{"formula": "antimonselite (Sb2Se3)", "case": "interstitial Ar atom (Ar_i)", "xc": "r²SCAN+rVV10", "remark": "this charge state isn't settled", "shortest Ar–Se bond length, q = -2 [angstrom]": 3.06}
{"formula": "amorphous InGaZnO4 with a low mass density of 5.24 g cm⁻³", "case": "mean spectrum of 8 random O atoms, quenched, defect-free, sample ID 8, 1 eV broadening applied, energy calibrant: measured ZnO peak", "xc": "r²SCAN with a full core hole", "remark": "not checked against measurements; a learned potential made the glass", "X-ray absorption cross-section σ at O K-edge peak 1 of 2 [Mb]": 0.93, "O K-edge XAS intensity at the top of peak 2 of 2 (as a cross section) [Mb]": 0.82}
{"formula": "CH3OH(ads) → CH2OH(ads) + H(ads) on Ru(0001) with 1.3 nm⁻² of preadsorbed 2,4-dimethylpentadienyl", "case": "1.59 nm² cell, dmpd: 2,4-dimethylpentadienyl", "xc": "rev-vdW-DF2", "remark": "this method missed its lab check on clean surfaces' barriers; any barrier to entering the layer is left out", "transition-state level on the energy profile, with the gas-phase reactant as zero [eV]": 0.04}
{"formula": "wurtzite AlN", "case": "Si-vacancy pair (SiAl–VAl), spin magnetic moments of 1 and 0 μB in charge states -1 and -2, respectively, metastable in charge state -1", "xc": "HISS", "remark": "such barriers missed their lab check, and real ones can be far lower", "classical activation energy for electron capture at charge -1, from the CC diagram [eV]": 1.99, "Marcus electron-capture barrier, q = -1 [eV]": 1.98, "non-radiative hole-capture barrier by Marcus theory, starting from charge state -2 [eV]": 1.18}
{"formula": "Si(110) surface with each topmost Si atom bonded to one H atom", "case": "etch step (*Si)(*SiH)Si(OH)2 + H2O(g) + H2O(g) → (*Si)Si(OH)3 + *SiH2 + H2O(g) (H2O breaking the Si-Si chain bond, with a second H2O as the proton's relay; once the site has reacted with 1 H2O), cell area 1.25 nm²", "xc": "HSE06-D3(BJ)//r²SCAN+rVV10 with a ωB97M-V cluster correction", "remark": "not checked against measurements", "simultaneous adsorption energy of both reactant molecules (below zero when bound) [eV]": -0.89, "overall reaction energy (isolated reactants to isolated products) [eV]": -0.44, "energy change on forming the adsorbed products from the separated reactants [eV]": -0.59, "desorption energy of the gas-phase product [eV]": 0.15}
{"formula": "amorphous W30Si45C25", "case": "melt-quenched", "xc": "LDA on PBEsol geometries", "remark": "some light atoms bonded to each other; a learned potential made the glass", "DOS at the Fermi level [states/(eV atom)]": 0.35}
{"formula": "a-InZnO (In:Zn = 1:5)", "case": "In atom (bonded to 5 O; 3.15 Å from the defect) at interstitial H (charge -1; as H on metal; nearest metals Zn at 1.6 Å, In at 1.9 Å, Zn at 2.2 Å, Zn at 3.1 Å and In at 3.2 Å)", "xc": "LAK on r²SCAN geometries", "remark": "such values missed their lab check, which had only other elements; a learned potential made the glass; usually not the lowest form at this charge; includes a lasting rearrangement of the glass", "nuclear quadrupole interaction constant C_Q(¹¹⁵In) [MHz]": -168}
{"formula": "(101) surface of α-cristobalite SiO2 with 4.9 Q³ silanols per nm²", "case": "reaction B-O-H* + Ti(OMe)4 → B-O-Ti(OMe)3* + MeOH (next cycle's ligand exchange; following O-H* + BCl3 → O-BCl2* + HCl and then O-BCl2* + H2O → O-BCl(OH)* + HCl and then O-BCl(OH)* + H2O → O-B(OH)2* + HCl; the grafted B is bonded to one O of the surface), cell area 1.63 nm²", "xc": "HSE06-D3(BJ)//r²SCAN+rVV10", "remark": "r2SCAN+rVV10 missed its lab check on barriers", "transition-state energy above the adsorbed reactants [eV]": 0.59, "barrier height measured from the separated reactants [eV]": -0.59, "backward activation energy from the adsorbed product complex [eV]": 0.46, "overall kinetic barrier (largest E_later − E_earlier over all pairs of states, counting desorption) [eV]": 0.71}
{"formula": "rhombohedral LaAlO3", "case": "In replacing Al (InAl)", "xc": "DD-RSH-CAM", "remark": "this charge state isn't settled", "shortest In–O bond length, q = +2 [angstrom]": 1.97, "displacement of In from the lattice site in charge state +2 [angstrom]": 0.23}
{"formula": "cubic Sc2O3", "sg": "Ia-3", "case": "Mn migration by the interstitial mechanism, path: the lowest for long-range travel, charge +3", "xc": "DFT (PBEsol)", "remark": "a rival form or path lies close; the supercell may bias an open shell's anisotropy; not checked against measurements", "lowest principal value of the elastic dipole difference, saddle point minus orientation-averaged ground state (positive = expansive) [eV]": -4.0, "ΔP_2 (ΔP_1 ≤ ΔP_2 ≤ ΔP_3), principal values of the saddle-point elastic dipole minus the orientation-averaged ground-state dipole, positive = expansive [eV]": 3.8, "highest principal value of the activation elastic dipole tensor (saddle point minus orientation-averaged ground state, positive for expansion) [eV]": 16.4}
{"formula": "initially clean wurtzite ZnO(10-10) surface after adsorption of 17.9 H atoms per nm²", "case": "reaction 1/2 H2(g) → H(surface), 1.34 nm² supercell", "xc": "HSE06//r²SCAN+rVV10", "remark": "not checked against measurements; a rebuilt layer, which a real surface needn't reach", "interval-averaged reaction energy (coverage from 11.9/nm² to the current coverage) [eV]": 0.09}
{"formula": "HfZrO4", "sg": "Pc, monoclinic", "case": "Si-Sr pair (SiHf–SrHf), polar orthorhombic phase, Hf and Zr in alternate (001) planes, charge -2, atom: Si with 4 O at 1.66 to 1.72 Å, part of the defect", "xc": "HSE06 ΔSCF on r²SCAN geometries", "remark": "such values missed their lab check; the frozen core may make Si's shifts 10 to 20% too large", "Si 2p core-level binding energy shift relative to substitutional Si on the Hf site in charge state 0 [eV]": -0.45}
{"formula": "Sc interstitial in a-Si2N2O", "case": "charge state +1, ground-state site in each structural model, averaged over models", "xc": "DFT (r2SCAN)", "remark": "a learned potential made the glass; the guest binds to a flaw of the glass in some cells", "spin moment of the whole cell (N↑ − N↓) [μB]": 0.0}
{"formula": "Bi at the bcc Mo Σ13 (510)[001] symmetric tilt boundary", "case": "Mo substitutional site, 1.6 Å off the boundary plane, 1 solute/0.76 nm²", "xc": "DFT (r2SCAN)", "remark": "this method missed its lab check", "E_seg relative to a substitutional site in bulk Mo (negative if bound) [eV]": -0.67}
{"formula": "a shorted capacitor of tetragonal (P4mm) PbZr0.5Ti0.5O3 (001) between Ir-ended IrAl(001) electrodes", "case": "16 cation planes thick, ending in (Zr,Ti)O2 below and PbO above, ordered alloy, CsCl-type IrAl strained to fit the film, abrupt single-domain model, polarized away from the top interface, at the interface that the polarization points toward", "xc": "r²SCAN+rVV10", "remark": "not checked against measurements; the electrode is strained by up to 5.7%", "interlayer spacing between the last cation layer of the film and the first electrode layer [angstrom]": 1.88, "corrugation of the electrode plane nearest the film [angstrom]": 0.00, "σ_Bader (electrode half next to the interface) [e/nm²]": -0.93, "mean Bader charge q_Bader of the film's outermost O [e]": -1.21, "maximum protrusion of film oxygen beyond the film's outermost cations [angstrom]": -0.31}
{"formula": "SiMe3Cl adsorbed on fluorinated hexagonal La2O3(0001), with 15.0 F per nm²", "case": "undissociated, 0.83 molecules/nm²", "xc": "RPBE-D3//r²SCAN+rVV10", "remark": "not checked against measurements; one of several forms of this termination; the surface is metastable, as it has a lower form", "E_slab+ads − E_slab − E_ads,free [eV]": -0.60}